DFT results

ZrIr [Cmcm], r2SCAN structure, axes a < c < b by PBEsol + Boltzmann transport with a constant mean free path (remark: the same calculation in r2SCAN missed its lab check; so anisotropic that a polycrystal's value can lie far from the mean) => effective carrier density derived from the magnitude of the averaged Hall coefficient at 295 K 1.37 ×10²² cm⁻³, 295 K Hall mobility per nm of MFP 2.68 cm²/Vs
orthorhombic Lu3Cu4Si4 [Immm, No. 71], relaxed using the r2SCAN functional, a the shortest axis and c the longest by r²SCAN + spin-orbit coupling + Boltzmann transport with a constant mean free path (remark: the same calculation in r2SCAN missed its lab check; so anisotropic that a polycrystal's value can lie far from the mean) => effective carrier density derived from the magnitude of the averaged Hall coefficient at 295 K 0.855 ×10²² cm⁻³, 295 K Hall mobility per nm of MFP 2.60 cm²/Vs
hexagonal Lu5Ir3 [P63/mcm, No. 193], crystal structure from r2SCAN by r²SCAN + spin-orbit coupling + Boltzmann transport with a constant mean free path (remark: the same calculation in r2SCAN missed its lab check; the mean Hall coefficient's sign depends on the scattering that is assumed; may not be converged) => effective carrier density derived from the magnitude of the averaged Hall coefficient at 295 K 7.96 ×10²² cm⁻³, 295 K Hall mobility per nm of MFP 0.222 cm²/Vs
tetragonal hafnium silicon telluride [P4/nmm, No. 129], crystal structure from r2SCAN by PBEsol + Boltzmann transport with a constant mean free path (remark: the same calculation in r2SCAN missed its lab check; without dispersion, so weakly bound layers or chains may lie too far apart; so anisotropic that a polycrystal's value can lie far from the mean) => effective carrier density derived from the magnitude of the averaged Hall coefficient at 295 K 0.958 ×10²² cm⁻³, 295 K Hall mobility per nm of MFP 2.31 cm²/Vs
cubic Sr4Bi3 [I-43d, No. 220], crystal structure from r2SCAN by HSE06 + Boltzmann transport with a constant mean free path (remark: the same calculation in r2SCAN missed its lab check; without dispersion, so weakly bound layers or chains may lie too far apart) => effective carrier density derived from the magnitude of the averaged Hall coefficient at 295 K 0.381 ×10²² cm⁻³, 295 K Hall mobility per nm of MFP 4.05 cm²/Vs
hexagonal ZrIrSn [P-62c, No. 190], crystal structure from r2SCAN by PBEsol + Boltzmann transport with a constant mean free path (remark: the same calculation in r2SCAN missed its lab check; so anisotropic that a polycrystal's value can lie far from the mean) => effective carrier density derived from the magnitude of the averaged Hall coefficient at 295 K 0.571 ×10²² cm⁻³, 295 K Hall mobility per nm of MFP 3.00 cm²/Vs
CaPtSb [Pnma], r2SCAN structure, axes b < a < c by r²SCAN + spin-orbit coupling + Boltzmann transport with a constant mean free path (remark: the same calculation in r2SCAN missed its lab check; so anisotropic that a polycrystal's value can lie far from the mean) => effective carrier density derived from the magnitude of the averaged Hall coefficient at 295 K 3.15 ×10²² cm⁻³, 295 K Hall mobility per nm of MFP 0.971 cm²/Vs
hexagonal Hf5GaSn3 [P63/mcm, No. 193], crystal structure from r2SCAN by r²SCAN + Boltzmann transport with a constant mean free path (remark: this method missed its lab check; the bands' parts of the mean Hall coefficient nearly cancel, so unequal scattering could change even its sign; so anisotropic that a polycrystal's value can lie far from the mean) => effective carrier density derived from the magnitude of the averaged Hall coefficient at 295 K 4.42 ×10²² cm⁻³, 295 K Hall mobility per nm of MFP 0.691 cm²/Vs